DFT results

r²SCAN gives a He interstitial defect in calcium superoxide (space group I4/mmm, no. 139) (remark: in a cell of 20 atoms) a binding energy of one added He atom of -0.34 eV and a volume that one added He atom takes up of 1.9 Å³. r²SCAN gives a He interstitial defect in KNbN2 (space group Pna2_1, no. 33) a binding energy of one added He atom of -0.56 eV, a volume that one added He atom takes up of 5.2 Å³ and a change of the cell's net moment with one He atom added of 0.00 μB.